Calculated properties

Within r²SCAN, A15 Nb3Sn (No. 223) (+3% biaxial strain parallel to (001), zero out-of-plane strain) (remark: doubtful) is found to have an E_strain of 30.40 meV atom⁻¹.
YIn5AlN7 (No. 160) (+1% biaxial strain parallel to (0001)) was studied in r²SCAN, where its length of lattice vector a equals 3.306 angstrom, its lattice constant c equals 55.51 angstrom, its density equals 7.470 g/cm^3, its avg. NN distance r_NN equals 2.307 angstrom, its minimum distance from N to its nearest neighbors equals 2.196 angstrom and its distance from nitrogen to the furthest atom in its first coordination sphere equals 2.363 angstrom.
Ti2TaMo5 (No. 123) was studied in LDA (remark: doubtful: it includes the strain energy of another functional's geometry), where its ΔH_f equals -0.12 eV per atom.
Within PBEsol, NbPd3Ge2 (P63/mmc) (on the lattice of NbNi3Ge2) is found to have a density of electronic states g(E) within roughly 0.4 eV on either side of the Fermi level of 0.581 states/eV per atom.
Within HSE06, BaAg2SiS3Se (Cmm2) is found to have a length of lattice vector a of 9.620 angstrom, a unit-cell edge length b of 9.746 angstrom, a lattice constant c of 8.222 angstrom, a density of 4.793 g/cm^3 and an avg. NN distance r_NN of 2.412 angstrom.
Lu4SiSe3 (No. 139) was studied in PET-OMat-S (machine-learned potential), where its atomic volume equals 22.7 Å³/atom.
Within r2SCAN+rVV10, TiZrSnSe6 (No. 149) (remark: doubtful: the gap is so narrow that the bands may be crossed or inverted) is found to have a calculated energy gap of 0.08 eV.
Pt2Pd3Ni3 (No. 47) (same cell size and shape as Fe2Pd3Ni3) was studied in GAM, where its net magnetic moment μ equals 0.50 Bohr magnetons per atom.
Within SCAN+rVV10, cubic In2Ge2O7 (-0.75% biaxial strain parallel to (111)) is found to have a calculated energy gap of 2.05 eV. Experiment gives unstrained In2Ge2O7 (C2/m) a band gap of 4.43 eV.
MnFePtPd (No. 44) (same cell size and shape as MnFePtNi) was studied in LDA, where its density of electronic states g(E) within roughly 0.4 eV on either side of the Fermi level equals 1.220 states/eV per atom and its largest on-site spin moment equals 2.543 Bohr magnetons.
Within PBEsol, Sc3FeO6 (No. 36) (spin-polarized, FM) is found to have a largest on-site spin moment of 3.763 Bohr magnetons.
Within HSE06, Ba2HfOS3 (Immm) (+0.5% biaxial strain in the (001) plane) is found to have a length of lattice vector a of 4.135 angstrom, a unit-cell edge length b of 5.050 angstrom, a lattice constant c of 16.19 angstrom, a density of 5.555 g/cm^3, an avg. NN distance r_NN of 2.586 angstrom and a minimum distance from O to its nearest neighbors of 2.068 angstrom.